Simulation summary

Crystal, Case, Theory, Remark, Anharmonic vibrational frequency in the Morse approximation [cm^-1]
amorphous SiO2 with 4.1 OH per nm², "band of the O-H stretch of weakly hydrogen-bonded OH bonded to Si (one mode per cell) at the reacting site after the step O-H* + SiMe3Cl → O-SiMe2Cl* + CH4, 1.5 nm² cell", r2SCAN+rVV10, "such values missed their lab check in r2SCAN+rVV10; one small patch, and a learned potential made the glass; the product may have lower forms; rough for a hydrogen-bonded group", 3358